First-principles data

| compound | symmetry | system | functional | remark | result |
|---|---|---|---|---|---|
| Ag$_{2}$Au$_{2}$Mg$_{3}$ | R$\bar{3}$m | (11$\bar{2}$0)-oriented surface, thickness t = 9.2 Å | PBEsol | - | surface energy 1.00 J/m² |
| CuLaSrSe$_{3}$ | P2$_{1}$/m | (010)-oriented surface, thickness t = 10.3 Å | PBEsol | - | ionization potential 4.78 eV |
| Zn8S3O2SeTe2 | Pmm2 | - | MS0 | - | theoretical band gap 0.00 eV |
| Al2SbBi | I-42d | (110) surface, 17.7 Å film | HSE06 | - | surface energy 0.54 J/m² |
| SnYb$_{2}$Ge$_{2}$ | P4/mbm | Zn incorporated on the Ge sublattice (Zn$_{\mathrm{Ge}}$), 1/12 substitution | r2SCAN | - | substitution energy 0.48 eV |
| Cr4AgZnSe8 | I-4m2 | Br substituting for Se (next to 1 Ag and 3 Cr), 1 in 16 | PBEsol | - | density of states within about 0.4 eV of the Fermi level 0.265 states/eV per atom; spin polarisation near the Fermi level 78.18 %; net spin moment of the cell 23.02 μB; largest spin moment on one atom 2.882 μB |
| Co$_{7}$Ti$_{4}$Ge$_{6}$ | Im$\bar{3}$m | Zn incorporated on the Ge sublattice (Zn$_{\mathrm{Ge}}$), 1/12 substitution | HSEsol | - | density of states within about 0.4 eV of the Fermi level 0.133 states/eV per atom |
| Ba2UCoO6 | Fm-3m | - | HISS | - | largest spin moment on one atom 2.650 μB |
| AlIn$_{3}$Sb$_{2}$As$_{2}$ | Amm2 | - | MS-PBEl | - | energy of mixing from In3AlSb4 and In3AlAs4 in the Amm2 structure 27.46 meV/atom |
| Mn$_{3}$WTi$_{2}$ | P4/mmm | neutral W antisite on the Mn site (W$_{\mathrm{Mn}}$) (8-fold site), 24-atom cell, chemical potentials of the pure elements | AM05 | doubtful: it includes the strain energy of another functional's geometry | formation energy 1.09 eV |
| Au$_{4}$Pd$_{3}$Sc$_{2}$ | C2/m | - | r2SCAN | - | volume 16.9 Å³ per atom |
| ZnAu$_{3}$Y$_{4}$ | P4/mmm | - | HSE12s | - | theoretical band gap 0.00 eV |
| NbO | Pm$\bar{3}$m | Cu incorporated on the Nb sublattice (Cu$_{\mathrm{Nb}}$), 1/12 substitution | HSE06 | - | substitution energy 2.62 eV |
| TaHf$_{2}$Si$_{2}$ | P4/mbm | - | PBEsol | - | lowest optical phonon at the zone centre (negative if imaginary) 99.34 cm⁻¹ |
| Zn$_{2}$Pd$_{8}$Pt | C2/m | (100)-oriented surface, thickness t = 13.4 Å | mBEEF | - | theoretical band gap 0.00 eV |
| Ca2MgCu3Sn4 | C222 | Li substituting for Cu (8-fold site), 1 in 9 | HSE06 | - | substitution energy -0.48 eV |